Simulation summary

| compound | space group | case | expt. | theory | remark | result |
|---|---|---|---|---|---|---|
| Sr3As4 | Fdd2 | - | - | PBEsol | - | formation energy from the elements -0.96 eV atom⁻¹ |
| SiC | P63/mmc | - | - | PBE | doubtful | density of electronic states g(E) within roughly 0.4 eV on either side of the Fermi level 0.098 states/eV per atom |
| LiAg2 (0001) | P-3m1 | 6.9 Å slab | - | optB88-vdW | - | surface formation energy 0.78 J/m2 |
| magnesium telluride | - | (10-10)-oriented film, approximately 12 Å thick, with Se on the outermost Te sites | - | LAK | - | IP 6.14 eV |
| TiAl2 (1 0 0) | Cmmm | 7.9 Å slab | - | PBE | - | work function φ 4.21 eV |
| ScNbC2 (10-10) | R-3m | 3.7 Å slab | - | PBEsol | - | IP 3.58 eV |
| zirconium titanate (1 1 0) | Pmc2_1 | 3.6 Å slab | - | MACE-MPA-0 (machine-learned potential) | doubtful | surface formation energy 0.42 J/m2 |
| Fe2Co3Al | P4/mmm | - | - | LDA | - | density of electronic states g(E) within roughly 0.2 eV on either side of the Fermi level 0.387 states/eV per atom; spin polarization P close to the Fermi level -10.12 %; highest spin moment of any atom 2.908 μB |
| 1T-SnSe2 | P-3m1 | sheet, 2 layers | - | r2SCAN+D3(BJ) | - | direction-averaged hole mass mh (harmonic mean) 0.343 m0 |
| diarsenic triselenide | P2_1/c | - | As2Se3 (phase not stated): electron mass = 0.36 m_e | PBE+D3(BJ) | - | electron band mass 0.45 m0 |
| GeSi3 | Pmn2_1 | neutral interstitial Si (Si_i), (001) biaxial strain ε = +1.5%, 32-atom cell, Si-rich limit | - | PET-OMat-S (machine-learned potential) | - | formation enthalpy 3.38 eV |
| W3Zr2Si4 | C2/m | - | - | r2SCAN | - | average distance from Zr to its 10 nearest neighbors 2.828 Å |
| NbW2S6 | Cm | 2D sheet, layer number N = 1 | - | PBE+D3(BJ) | - | density of electronic states g(E) within roughly 0.2 eV on either side of the Fermi level 0.363 states/eV per atom |
| PtNi4Al5 (1 1 0) | P4/mmm | 6.1 Å slab | - | PBE | doubtful: it includes the strain energy of another functional's geometry | surface formation energy 1.57 J/m2 |
| Hf5Nb3C8 | P4/mmm | P-for-C substitution (PC) (site 5 of 5), dopant: P, 12.5% | - | PBEsol | - | lattice parameter a 3.285 Å; cell length c 18.39 Å; average distance from the dopant site to its 6 nearest neighbors 2.400 Å; volume change per atom 5.655 % |
| SnGe2O6 (0 0 1) | C2/c | 10.6 Å slab | - | HSE06@PBE | - | CBM depth below vacuum 5.68 eV |
| thortveitite (scandium pyrosilicate) | - | (1 1 0) surface, 5.1 Å slab | - | PBEsol | - | calculated lowest direct bandgap 3.559 eV |
| Cs3Rb2Br2I3 | I4/mmm | - | - | rVV10 | - | calculated largest Eg near the Fermi energy 3.311 eV; calculated E_gap (HOMO-LUMO) 3.311 eV |
| Ge2Sb2SeTe4 | Cm | - | - | PBE | - | V/N 31.4 Å³ per atom |
| In3Al3N4P2 | P3m1 | neutral In on the Al site (InAl) (next to 3 N and 1 P), 36-atom supercell, referenced to the pure elements | - | PET-OMat-S (machine-learned potential) | - | formation enthalpy 0.95 eV |
| Pb2MoWO8 | I-4 | - | - | LDA+U | - | V/N 14.2 Å³ per atom |
| Y3LuAl2O9 | P31m | - | - | PBEsol | - | direction-averaged hole mass mh (harmonic mean) 1.536 m0 |
| CaSnTe2 | P4/mmm | - | - | PBEsol | - | B0 44 GPa |
| VNiSi | F-43m | - | - | PET-OMat-S (machine-learned potential) | - | B0 158 GPa |